{"formula": "ordered Ta0.5Nb0.5F4", "sg": "#65", "xc": "MS0", "remark": "doubtful: it includes the strain energy of another functional's geometry", "enthalpy of mixing ΔH_mix from the I4/mmm end members NbF4 and TaF4 [meV per atom]": -34.45}